First-principles data

compound, symmetry, theory, result
RhPt4Zn5 intermetallic, No. 123, r2SCAN, real dielectric function ε_1(633 nm) -6.1; imaginary permittivity ε″ at 633 nm 16
TlIF6, R-3m, r2SCAN shifted to the HSE06 gap + SOC, static index of refraction (electronic only) 1.79; high-frequency dielectric constant ε_∞ 3.19; refractive index at 589 nm 1.84; birefringence Δn at long wavelengths 0.008; birefringence value (Δn) at λ = 589 nm 0.018; Abbe no. 20
Mg2Ag3Ga2 intermetallic, No. 71, r2SCAN, Ag–Ga nearest-neighbor distance 2.60 Å; Mg–Ag nearest-neighbor distance 2.79 Å
Sc8Ru2Ag intermetallic, No. 44, r2SCAN, bulk modulus B_0 83 GPa
Sc2Nb4Al3C3 (scandium niobium aluminum carbide), No. 15, r2SCAN, mean Bader charge on scandium atoms 1.61 e; mean Bader charge on niobium atoms 1.05 e; mean Bader charge on aluminum atoms -0.56 e; mean Bader charge on carbon atoms -1.91 e
Ti4Zn3Ga intermetallic, No. 47, r2SCAN, occupation n_4p per Ga atom 3.0; normalized first moment of the occupied Ga 4p projected density of states about E_F -2.91 eV
Pt7InBi2P2 (platinum indium bismuth phosphide), No. 139, r2SCAN, computed band gap 0.0 eV
Ag2TcF8, C2/m, r2SCAN, average silver spin moment with its induced spin polarisation included 0.60 μ_B; average technetium spin moment with its induced spin polarisation included 2.19 μ_B